Computed values

formula	symmetry	case	theory	result
CaCu$_{8}$Zn$_{4}$ intermetallic	C2/m, no. 12	Hg substitutional on Zn, on 1 of 8 sublattice sites	r²SCAN	lattice constant a 9.890 Å; lattice constant b 8.552 Å; lattice constant c 4.986 Å; mean distance from the doped site to its 10 nearest neighbours 2.669 Å; change in volume per atom 2.882 %
hexagonal GeSb$_{4}$Te$_{7}$	P-3m1, no. 164	Zn substitutional on Ge, on 1 of 4 sublattice sites	r2SCAN+rVV10	lattice constant a 4.264 Å; lattice constant c 24.05 Å; mean distance from the doped site to its 6 nearest neighbours 2.905 Å; change in volume per atom -0.489 %
cesium tetrachloroplatinate (Cs₂PtCl₄)	P4/mmm	-	r²SCAN	lattice constant a 7.423 Å; lattice constant c 4.745 Å
HfZrCu$_{6}$ intermetallic	R-3, no. 148	-	r²SCAN	lattice constant a 7.422 Å; lattice constant c 7.123 Å; density 9.543 g/cm³; mean distance to the nearest neighbour 2.492 Å; shortest distance between two atoms 2.425 Å